N on O's site in a stack of orthorhombic Hf0.5Zr0.5O2 between W(001) electrodes with 6.0 more O per nm² (1.3 angstrom from the electrode's outer atomic plane at interface no. 2, bonding partners 1 Hf and 2 W, 7.5×10¹³ per square centimetre) was studied in r²SCAN (remark: one site in one model), where its electron transfer to the electrode from the defect (QTAIM/Bader), number of electrons equals -0.21, its shortest interatomic distance from the N atom to a bonded neighbor, W equals 1.94 angstrom and its Bader effective charge of the N atom (negative = electrons gained) equals -1.50 e.
Within r²SCAN, an O vacancy in a stack of amorphous Ta2O5 sandwiched between TiN(001) electrodes (amorphous Ta2O5 region, 7.4 Å away from the last atomic plane of the electrode at interface 1, bonded to 2×Ta, 8.6×10¹³ cm⁻²) (remark: one site in one model) is found to have an electron transfer to the electrode from the defect (QTAIM/Bader), number of electrons of 0.01 and a shortest Ta···Ta distance across the vacancy site of 3.95 angstrom.
N_O in orthorhombic Hf0.5Zr0.5O2 between TiN(111) electrodes with 5.6 extra O per nm² (1.5 angstrom from the electrode's outer atomic plane at interface no. 1, bonding partners 2 Hf and 3 Ti, 6.3×10¹³ per square centimetre) was studied in LAK (remark: one site in one model), where its electron transfer to the electrode from the defect (QTAIM/Bader), number of electrons equals -0.41 and its Bader effective charge of the N atom (negative = electrons gained) equals -1.90 e.
interstitial O in a stack with an a-HfO2 dielectric, TiN(111) top and bottom electrodes and 5.2 extra O per nm² (at interface 2, 1.3 Å away from the last atomic plane of the electrode, 8.6×10¹³ cm⁻²) was studied in r²SCAN (remark: one site in one model; the defect moves or rebonds away from this site), where its electron transfer to the electrode from the defect (QTAIM/Bader), number of electrons equals 0.05, its shortest interatomic distance from the O atom to a bonded neighbor, Hf equals 2.06 angstrom and its Bader effective charge of the O atom (negative = electrons gained) equals -1.41 e.